When ZnCl2 on the (0001) surface of ruthenium precovered with 15.7 zinc atoms per nm² (in-plane cell area 1.02 nm²) is calculated with rev-vdW-DF2, the q_ads (Bader) is -0.51 e, the work function change upon adsorption, ΔΦ is 1.05 eV and the maximum harmonic vibrational wavenumber of the adsorbate is 379 1/cm.
When the reaction I* + H* → HI(g) (recombinative desorption) at two neighbouring top atoms (Ge-I and Ge-H) on Si(111) surface with all other surface sites capped by H (A = 1.15 nm² per surface cell) is calculated with HSE06-D3(BJ)//r²SCAN+rVV10 (remark: r2SCAN+rVV10 missed its lab check on barriers; no saddle was found), the E_act is 2.95 eV.
When an O atom (bonded to 2 In and 1 Zn; 3.59 Å from the defect) at an O vacancy holding one H (charge -1; as H on metal; the missing O was bonded to 1 In, 1 Ga and 1 Zn; nearest metals Ga at 1.5 Å, In at 1.8 Å, Zn at 2.1 Å, In at 3.6 Å and In at 3.6 Å) in amorphous In-Ga-Zn oxide (In:Ga:Zn = 2:1:1) is calculated with DFT-r2SCAN (remark: such values missed their lab check; a learned potential made the glass; it may ionize in a larger cell; metals trap two of the electrons, and in HSE06 such forms are almost never as stable as charge +1), the ¹⁷O quadrupole coupling C_Q (eQV_zz/h) is 4.96 MHz and the asymmetry parameter η of the electric field gradient tensor is 0.38.
We ran DFT-HSE06 on Y on Al's site next to Zn on Al's site in alpha-Al2O3 in R-3c (charge 0, spin 1/2, about C1 symmetry, nucleus: O with 2 Al at 1.83 to 1.90 Å, 1 Zn at 2.05 Å and 1 Y at 2.10 Å, 2.3 Å from the atom with the most spin) and found that its p-orbital spin population in the atom's PAW sphere is 0.155 electrons.
When the band of the symmetric N-C stretch of CH3 bonded to N (mixed with the rock of CH3 bonded to N; Si-N stretch of N bonded to two C and Si; one mode per cell) at the reacting site after the step SiMe3(NMe2) → SiMe3* + NMe2* on bare (0001) facet of β-phase Si3N4 (in-plane cell area of 1.5 nm²) is calculated with r²SCAN+rVV10 (remark: not checked against measurements; the product may have lower forms), the integrated IR absorption intensity per cell, polarised along the surface normal is 37 km/mol.
When F at an interstitial site in hexagonal cobalt in P6_3/mmc, hexagonal (ferromagnetic, another low-energy site, F coordinated by 4 Co, 1.49 Å from the nearest ideal Co lattice site) is calculated with PBEsol on rescaled RPBE geometries (remark: not checked against measurements), the site energy relative to the RPBE ground-state site (F with 6 Co neighbours), no zero-point correction is 0.16 eV.
We ran r²SCAN on HSE06 geometries on a Mg substitutional on Zr complexed with a C substitutional on O in monoclinic zirconia in P2_1/c, monoclinic (charge -1, spin 1/2, on the O site with 3 Zr at a mean 2.09 Å, about C1 symmetry, nucleus: O with 3 Zr at 2.04 to 2.13 Å, 2.81 Å from the atom with the most spin) (remark: this charge is never the stable one) and found that its net unpaired spin inside the atomic Voronoi polyhedron is 0.008 electrons.
We ran PBE0-D3(BJ)/SMD//B3LYP-D4 on the aqueous cleavage of the Si-O bond of SiH(SiH3)2-OH (a cluster model of silicon) by F⁻ (3 further explicit waters, etchant at 1 mol/L, associative path) (remark: this method missed its lab check; rough, as its top isn't a saddle) and found that its base-10 logarithm of the per-bond Eyring rate in s⁻¹ at 25 °C and an etchant concentration of 1 mol L⁻¹ is -3.0.
We ran HSE06 ΔSCF on r²SCAN geometries on an O vacancy complexed with a Nb substitutional on Hf in m-hafnium oxide (charge +1, on the O site with 4 Hf at 2.14 to 2.25 Å, atom: O with 1 Nb at 1.93 Å and 2 Hf at 2.13 to 2.19 Å, 1.9 Å from the defect) (remark: such values missed their lab check) and found that its O 1s core-level shift relative to the same site in the perfect crystal is 0.57 eV and its O 1s core-level binding energy shift relative to the average over O sites in the perfect crystal is 0.31 eV.
When water-induced Zr–N bond breaking at an oxidized zirconium nitride surface under aqueous conditions (cluster model: Zr(OH)3-NHZr(OH)3) (neat H₂O, hydrolytic route, 3 added explicit H₂O) is calculated with LC-ωPBE-D3(BJ)/SMD//B3LYP-D4 (remark: this method missed its lab check; no saddle was found, so a constrained structure stands in for it; includes the metal's uptake of water; the metal may hold too few waters; forms with a further bridge, which can be much lower, were left out), the ΔG_TS relative to the free reactants for Zr–N bond scission at 25 °C is -92.6 kJ mol⁻¹.
We ran DFT-r2SCAN on Si on Ge's site next to interstitial F in diamond-cubic Ge in Fd-3m (in its lowest form at each charge) (remark: one charge would lose its carrier to a band) and found that its ε(+/-) − E_v is -0.04 eV, its linear pressure coefficient of ε(+1/-1) − E_VBM is -35 meV/GPa and its rate of change with pressure of E_C − E_T for the (+1/-1) level is 82 meV/GPa.
When the reaction GaMe3 → GaMe2* + Me* (dissociative adsorption) on bare TiN(100) surface (A = 1.16 nm² per surface cell) is calculated with r²SCAN+rVV10 (remark: not checked against measurements; its electronic state is in doubt), the E_ads before reaction (negative = bound) is -1.57 eV and the reaction energy ΔE, separated reactants → product is -0.91 eV.